Compound & Space group & Case & Theory & Remark & Result \\
\hline
CuCo & - & (11$\bar{2}$0) thin film, roughly 7 Å in thickness, outermost Co sites occupied by Ni & GGA-PBE & - & average DOS within approximately ±0.2 eV of the Fermi level 0.998 states/eV per atom; spin polarisation near the Fermi level -71.64 %; maximum atom-resolved spin moment 1.587 μ_B \\
Al$_3$Cu$_2$ & - & (010) thin film, slab thickness ca. 9 Å, Miller indices {331} in the underlying cubic lattice, In substitution at the outermost Al positions & optB88-vdW & - & average DOS within approximately ±0.2 eV of the Fermi level 0.371 states/eV per atom \\
NaCl-type holmium bismuthide(001) surface & - & 6.3 Å thin film & r²SCAN & doubtful: the cells may be in different spin or electronic states, so their differences needn't come from the stated change & average DOS within approximately ±0.2 eV of the Fermi level 2.631 states/eV per atom; spin polarisation near the Fermi level -84.03 %; maximum atom-resolved spin moment 3.575 μ_B \\
WGe(001) surface & P2$_1$3 & 12.5 Å thin film & GGA-PBE & - & average DOS within approximately ±0.2 eV of the Fermi level 0.589 states/eV per atom \\
hcp Hf & P63/mmc & (11-20) surface, 6.4 Å film & optB88-vdW & doubtful & average DOS within approximately ±0.2 eV of the Fermi level 0.993 states/eV per atom \\
RuNiSnSi & Pmn21 & (100) surface, 3.7 Å film & GGA-PBE & - & average DOS within approximately ±0.2 eV of the Fermi level 0.601 states/eV per atom \\
NiFe$_2$Ru(110) surface & P4/mmm & 6.3 Å thin film & GGA-PBE & - & average DOS within approximately ±0.2 eV of the Fermi level 1.584 states/eV per atom; spin polarisation near the Fermi level -10.63 %; maximum atom-resolved spin moment 2.970 μ_B \\
NbTi$_2$N$_3$(100) surface & C2/m & 6.5 Å thin film & GGA-PBEsol & - & average DOS within approximately ±0.2 eV of the Fermi level 0.424 states/eV per atom \\
TiAl & - & (110) film, about 8 Å thick ({100} on the underlying cubic axes), with Ga for the outermost Al & r²SCAN & - & average DOS within approximately ±0.2 eV of the Fermi level 0.645 states/eV per atom; spin polarisation near the Fermi level -14.06 %; maximum atom-resolved spin moment 0.818 μ_B \\
SnVSe$_4$ & P2/m & isolated sheet, 2-layer & LDA & - & average DOS within approximately ±0.2 eV of the Fermi level 0.494 states/eV per atom; spin polarisation near the Fermi level 38.30 %; maximum atom-resolved spin moment 0.858 μ_B \\
Ta$_2$Se & P4/nmm & - & GGA-PBEsol & - & average DOS within approximately ±0.2 eV of the Fermi level 0.581 states/eV per atom \\
hcp yttrium & - & - & GGA-PBEsol & - & average DOS within approximately ±0.2 eV of the Fermi level 1.945 states/eV per atom; average electron speed at the Fermi level 2.591 10⁵ m/s \\
MoW$_2$Si$_6$(100) surface & C2/m & 15.6 Å thin film & r²SCAN+SOC & - & average DOS within approximately ±0.2 eV of the Fermi level 0.250 states/eV per atom \\
SrCu2Sb2 & P4/nmm & (100) surface, 4.6 Å film & vdW-DF & - & average DOS within approximately ±0.2 eV of the Fermi level 0.505 states/eV per atom \\
DyMg(110) surface & Pm$\bar{3}$m & 5.3 Å thin film & GGA-PBEsol & - & average DOS within approximately ±0.2 eV of the Fermi level 3.433 states/eV per atom; spin polarisation near the Fermi level -67.19 %; maximum atom-resolved spin moment 4.518 μ_B \\
C16 CuAl$_2$(100) surface & - & 9.1 Å thin film & r²SCAN & - & average DOS within approximately ±0.2 eV of the Fermi level 0.366 states/eV per atom \\
AgAlTe2 & R-3m & - & GGA-PBE & - & average DOS within approximately ±0.2 eV of the Fermi level 0.355 states/eV per atom; average electron speed at the Fermi level 5.104 10⁵ m/s \\
CuPt-ordered GaAs$_{0.5}$Sb$_{0.5}$(11$\bar{2}$0) surface & R3m & 6.3 Å thin film & GGA-PBEsol & doubtful & average DOS within approximately ±0.2 eV of the Fermi level 0.070 states/eV per atom \\
VMnC & I-4m2 & (100) surface, 5.9 Å film & GGA-PBEsol & doubtful & average DOS within approximately ±0.2 eV of the Fermi level 1.051 states/eV per atom \\
Ru$_2$Mg$_3$(001) surface & P4$_1$32 & 5.2 Å thin film & GGA-PBE & - & average DOS within approximately ±0.2 eV of the Fermi level 0.553 states/eV per atom \\
Pt2Mo-type Ni$_2$V & Immm & - & r²SCAN & - & average DOS within approximately ±0.2 eV of the Fermi level 0.820 states/eV per atom; average electron speed at the Fermi level 3.621 10⁵ m/s \\
TaSiC2 & R3m & (11-20) surface, 9.6 Å film & rev-vdW-DF2 & - & average DOS within approximately ±0.2 eV of the Fermi level 0.245 states/eV per atom \\
NiFeB$_2$ & P2$_1$/m & - & GGA-PBE & - & average DOS within approximately ±0.2 eV of the Fermi level 0.387 states/eV per atom \\
Al$_4$Sr & I4/mmm & - & GGA-PBEsol & - & average DOS within approximately ±0.2 eV of the Fermi level 0.256 states/eV per atom \\
PtPd2Ni3Si3 & Amm2 & (010) surface, 21.3 Å film & GGA-PBEsol & - & average DOS within approximately ±0.2 eV of the Fermi level 0.285 states/eV per atom \\
ThN & - & (001) film, about 13 Å thick, with Hf for the outermost Th & r²SCAN & - & average DOS within approximately ±0.2 eV of the Fermi level 0.405 states/eV per atom \\
InTi$_3$ & - & (0001) thin film, roughly 7 Å in thickness, outermost In sites occupied by Hf & r²SCAN+rVV10 & - & average DOS within approximately ±0.2 eV of the Fermi level 1.207 states/eV per atom; spin polarisation near the Fermi level 23.68 %; maximum atom-resolved spin moment 0.785 μ_B \\
NbTiSi$_2$(010) surface & Cmmm & 6.7 Å thin film & WC & - & average DOS within approximately ±0.2 eV of the Fermi level 0.816 states/eV per atom \\
V$_2$N$_3$(10$\bar{1}$0) surface & P$\bar{3}$m1 & 7.2 Å thin film & GGA-PBEsol & - & average DOS within approximately ±0.2 eV of the Fermi level 0.378 states/eV per atom \\
bcc iron(001) surface & Im$\bar{3}$m & 4.2 Å thin film & GGA-PBE & - & average DOS within approximately ±0.2 eV of the Fermi level 1.166 states/eV per atom; spin polarisation near the Fermi level -69.21 %; maximum atom-resolved spin moment 3.043 μ_B \\
yttrium monochloride & R$\bar{3}$m & isolated sheet, thickness 1 layer & GGA-PBEsol & - & average DOS within approximately ±0.2 eV of the Fermi level 1.782 states/eV per atom \\
orthorhombic copper germanium selenide(100) surface & Imm2 & 8.0 Å thin film & GGA-PBE & doubtful & average DOS within approximately ±0.2 eV of the Fermi level 0.159 states/eV per atom \\